a single Ru adatom on Rh(111) under 1.5% of biaxial tension by RPBE (remark: the same calculation in r2SCAN+rVV10 missed its lab check on metal adatoms; functionals disagree on its spin) → E_ads (vs. isolated atom, negative = bound) -4.074 eV